monoclinic Hf$_{2}$ZrO (Cc, No. 9), +0.5% biaxial strain in the (001) plane by HISS → computed electronic band gap 0.00 eV